Calculations on a Si₂Ge≡Ge• centre near the SiO2/relaxed Si0.5Ge0.5(001) interface (0.5 Å into the Si0.5Ge0.5 from interface 2, total charge 0, reaction: Ge-H + HCl → Ge-Cl + H2) with r2SCAN+rVV10 + transition-state theory with a kT/h prefactor (remark: one path at one site in one model; not checked against measurements) yield a decadic logarithm of the ZPVE-corrected rate constant of the reverse reaction in s⁻¹ at 125 °C of -0.5 and a decadic logarithm of the ZPVE-corrected rate constant of the reverse reaction in s⁻¹ at 400 °C of 5.2.
Calculations on a Ga dangling bond back-bonded to three As atoms near the HfO2/GaAs(110) interface (1.0 Å into the GaAs from interface 1, the upper (110) face of GaAs against HfO2, total charge 0, reaction: Ga• + H2O → Ga-OH + H) with HISS + transition-state theory with a kT/h prefactor (remark: one path at one site in one model; the released atom ends up bonded, not free; may include a change elsewhere in the stack; not checked against measurements) yield a decadic logarithm of the ZPVE-corrected rate constant of the reverse reaction in s⁻¹ at 125 °C of -2.5 and a decadic logarithm of the ZPVE-corrected rate constant of the reverse reaction in s⁻¹ at 400 °C of 4.0.
Calculations on a V_O defect in the vicinity of the interface between Al2O3 and the As-terminated (001) surface of In0.5Ga0.5As (1.8 Å into the amorphous Al2O3 from interface 1, the upper As-terminated (001) face of In0.5Ga0.5As against Al2O3, total charge 0, reaction: the O vacancy + H2 → 2 H on its cations) with RPBE + transition-state theory with a kT/h prefactor (remark: one path at one site in one model; not checked against measurements) yield a decadic logarithm of the ZPVE-corrected rate constant of the reverse reaction in s⁻¹ at 125 °C of -8.4 and a decadic logarithm of the ZPVE-corrected rate constant of the reverse reaction in s⁻¹ at 400 °C of 0.5.
With r2SCAN + transition-state theory with a kT/h prefactor, we obtain for a regular Ge-Ge bond near the interface of GeO2 on Ge(001) (model 2) (0.0 Å into the Ge from interface 1, total charge +1, reaction: Ge-H-Ge → Ge-Ge + H on a nearby anion) (remark: one path at one site in one model; the products have a lower arrangement; not checked against measurements) a decadic logarithm of the ZPVE-corrected rate constant of the reverse reaction in s⁻¹ at 125 °C of -10.2 and a decadic logarithm of the ZPVE-corrected rate constant of the reverse reaction in s⁻¹ at 400 °C of -0.5.